DFT results

* adsorbate-free β-Si3N4(0001), F atom (in BF2; bonded to B, and to Si of the surface) of reacted BF3 (split into BF2 (on N and Si) and F (on Si)), coverage 0.67 × 10¹⁴ cm⁻²: r²SCAN ΔSCF on r²SCAN+rVV10 geometries (remark: its lab check passed, but had no case like this; the surface is metastable, as it has a lower form; other products may be lower) BE(F 1s) relative to E_vac of the surface prior to adsorption (single-line experimental calibration) 694.75 eV
* orthorhombic Hf0.5Zr0.5O2 between TiN(111) electrodes, added F atom (bonded to 1 Zr at 2.16 Å and 3 Ti at 2.20 to 2.24 Å; 1.1 Å outside the electrode's outer plane that the polarization points towards) at interstitial F (1.1 Å outside the electrode's outer plane that the polarization points towards) in a stack: LAK ΔSCF on r²SCAN geometries (remark: atoms' shifts narrowly missed their lab check; one small model of the interface; the stack's own moments are left out; the oxide's binding energies are probably too high) F 1s BE (vs. EF, calibrated to one measured line) 687.24 eV
* (0001) surface of AlN with three fluorine atoms for every four outermost aluminum atoms, surface F atom (bonded to Al; 0.1 Å below the adsorbate-free surface's top heavy atom; one of 3 alike) beside intact adsorbed HBr, coverage 1.00 × 10¹⁴ cm⁻²: r²SCAN ΔSCF on r²SCAN+rVV10 geometries (remark: its lab check passed, but had no case like this; the slab has an unscreened polarization field; the slab's own field lowers the top's lines by roughly 0.55 eV against the substrate's; at best metastable, as a reacted form is lower; a bond of the surface opens) BE(F 1s) relative to E_vac of the surface prior to adsorption (single-line experimental calibration) 690.31 eV
* a-HfO2 with OH coverage of 6.7 nm⁻², F atom (in CHF2; bonded to C, and to Hf of the surface) of reacted CF2 (turned into CHF2 (with H from the slab, on Hf and O)), coverage 0.84 × 10¹⁴ cm⁻²: r²SCAN ΔSCF on r²SCAN+rVV10 geometries (remark: its lab check passed, but had no case like this; one small patch, and a learned potential made the glass; other products may be lower) BE(F 1s) relative to E_vac of the surface prior to adsorption (single-line experimental calibration) 690.90 eV
* adsorbate-free β-Ga2O3(010), F atom (in F4Mo; bonded to Mo, and to Ga of the surface; F-Mo 1.99 Å, F-surface Ga 1.94 Å) of reacted MoF6 (split into F4Mo (on Ga and O) and 2 × F (on Ga)), coverage 0.73 × 10¹⁴ cm⁻²: r²SCAN ΔSCF on r²SCAN+rVV10 geometries (remark: its lab check passed, but had no case like this; the surface is metastable, as it has a lower form; other products may be lower; less sure, as electrons probably drifted into a level that the hole pulls down) BE(F 1s) relative to E_vac of the surface prior to adsorption (single-line experimental calibration) 691.73 eV
* bare Al(111), F atom (bonded to C; one of 2 alike) of intact adsorbed CF2, coverage 0.91 per nm²: PBEsol ΔSCF on r²SCAN+rVV10 geometries (remark: its lab check passed, but had no case like this; at best metastable, as a reacted form is lower) F 1s binding energy (referenced to the Fermi level, calibrated to one measured line) 685.75 eV
* bare, unpassivated NiSi(010) (space group No. 62, Pnma setting, b shortest), F atom (in F2S; bonded to S; F-S 1.63 Å) of reacted SF4 (split into F2S (on Ni) and 2 × F (on Si)), coverage 0.89 × 10¹⁴ cm⁻²: r²SCAN ΔSCF on r²SCAN+rVV10 geometries (remark: its lab check passed, but had no case like this; the thin slab distorts; the surface is metastable, as it has a lower form; other products may be lower) F 1s binding energy (referenced to the Fermi level, calibrated to one measured line) 684.86 eV
* pristine (0001) facet of α-phase Al2O3, F atom (bonded to Al of the surface; F-surface Al 1.64 Å) of the adsorbed product of the step WF5* → WF4* + F* (earlier: WF6 dissociates at its bond to F), coverage 0.73 × 10¹⁴ cm⁻²: PBEsol ΔSCF on r²SCAN+rVV10 geometries (remark: its lab check passed, but had no case like this; the product may have lower forms) BE(F 1s) relative to E_vac of the surface prior to adsorption (single-line experimental calibration) 689.52 eV
* 4H-SiC/SiO2 heterostructure formed on the polar faces (model no. 4), added F atom (bonded to 1 Si at 1.78 Å; 0.6 Å into the amorphous SiO2 from the interface at the Si face (0001) of 4H-SiC) at a regular C-C bond with added 2 F (charge -2; 0.2 Å into the amorphous SiO2 from the interface at the Si face (0001) of 4H-SiC) in a stack: r²SCAN ΔSCF on HSE06 geometries (remark: atoms' shifts narrowly missed their lab check; one small model of the interface; the passivant doesn't stay bonded at the defect) F 1s XPS peak position in binding energy (4H-SiC VBM at zero, calibrated to one measured peak) 682.36 eV
* amorphous Si2N2O surface with NH2, OH and NH densities of 1.7, 3.4 and 3.4 nm⁻², respectively, F atom (bonded to C; one of 6 alike) of intact adsorbed hexafluoroacetylacetone (enol), coverage 0.85 × 10¹⁴ cm⁻²: PBEsol ΔSCF on r²SCAN+rVV10 geometries (remark: its lab check passed, but had no case like this; one small patch, and a learned potential made the glass; the surface is metastable, as it has a lower form; at best metastable, as a reacted form is lower) BE(F 1s) relative to E_vac of the surface prior to adsorption (single-line experimental calibration) 693.13 eV
* bare W(110), F atom (in F4W; bonded to W, and to W of the surface; F-W 1.99 Å, F-surface W 2.12 Å) of the adsorbed product of the step WF5* → WF4* + F* (earlier: WF6 dissociates at its bond to F), coverage 0.88 per nm²: PBEsol ΔSCF on r²SCAN+rVV10 geometries (remark: its lab check passed, but had no case like this; the product may have lower forms) F 1s binding energy (referenced to the Fermi level, calibrated to one measured line) 685.27 eV
* bare Ta(110), F atom (bonded to 3 Ta of the surface; one of 2 alike) of reacted MoF6 (split into F4Mo (on Ta) and 2 × F (on Ta)), coverage 0.81 per nm²: RPBE ΔSCF on r²SCAN+rVV10 geometries (remark: its lab check passed, but had no case like this; other products may be lower) F 1s binding energy (referenced to the Fermi level, calibrated to one measured line) 685.24 eV